Computed values

crystal, space group, theory, remark, result
Be₂IrNb₂, "Immm, no. 71", DFT (PBEsol), -, density 10.12 g/cm³; energy above competing phases 31 meV/atom; states at Fermi level 0.71 per eV per atom
Os₂Re₄Ti₁₃Sc₂B₁₈, "Cmmm, no. 65", DFT (PBEsol), -, formation energy -0.88 eV per atom
In₀.₁₂₅Ga₀.₈₇₅As₀.₁₂₅Sb₀.₈₇₅/In₀.₁₂₅Al₀.₈₇₅As on a (001) InP substrate, -, HSE06 + SOC, -, electron barrier from the first layer into the second -0.0253 eV; hole barrier from the first layer into the second 1.19 eV; calculated first layer's gap 0.517 eV; calculated second layer's gap 1.68 eV
"MgBr₂(0001) [P3̄m1] on top of BP(111)A [F4̄3m], coincidence cell 3", -, r2SCAN+rVV10, -, shortest distance across 3.36 Å; interface dipole -0.179 eV
Zn(0001) [P6₃/mmc] on top of Sb₂Se₃(100) [Pnma], -, r2SCAN+rVV10, -, shortest distance across 2.56 Å; interface dipole 0.142 eV
Au(111) [Fm3̄m] on top of TaP(101) [I4₁md], -, r2SCAN+rVV10, -, work of separation 2.54 J/m²; shortest distance across 2.35 Å; contact potential 0.558 eV
monolayer PtTe2 on HfSiS, -, r2SCAN+rVV10 with HSE06 band edges, "this method failed a lab check: a barrier's change between two contacts, against spectra", electron barrier 0.820 eV
V3Si on BeTe(110), -, r2SCAN meta-GGA, -, interface energy 1.37 J/m²